First-principles data

M06-SX run on Au₂ScHgSi₂ (P6̄m2), biaxially strained by +4.5% in the (0001) plane, cell otherwise fixed finished: theoretical band gap = 0.0 eV
HISS run on MnCaF₆ (R3̄), biaxially strained by +1.5% in the (0001) plane, cell otherwise fixed finished: theoretical band gap = 6.8 eV